Task: estimate the DFT (r2SCAN) result for a (01$\bar{1}$4)-oriented trigonal Lu$_{3}$MgN$_{5}$Zr surface (P3m1).
Answer: surface energy σ 1.41 J m-2

Q: What does DFT (r2SCAN) give for a (102)-oriented chalcopyrite InLiTe$_{2}$ surface?
A: The surface energy σ is 0.36 J m-2.

Task: estimate the DFT (r2SCAN) result for the (101) surface of ZnZrN2 (I41/amd).
Answer: surface energy σ 1.18 J m-2

Task: estimate the DFT (r2SCAN) result for the (211) surface of GaGe14Bi (F-43m).
Answer: surface energy σ 0.91 J m-2

Q: What does DFT (r2SCAN) give for a (001)-oriented tetragonal B$_{4}$Be$_{4}$H$_{21}$Li surface (P4/nmm)?
A: The surface energy σ is 0.02 J m-2.

Task: estimate the DFT (r2SCAN) result for a (101)-oriented monoclinic BBaBeF$_{7}$ surface (P2$_{1}$).
Answer: surface energy σ 0.31 J m-2

Task: estimate the r²SCAN+D4 result for a (10$\bar{1}$)-oriented monoclinic Nb$_{2}$S$_{9}$V surface (P2$_{1}$/m).
Answer: surface energy σ 0.37 J m-2

Q: What does DFT (r2SCAN) give for the (01-15) surface of PtGaAl (R-3m)?
A: The surface energy σ is 1.30 J m-2.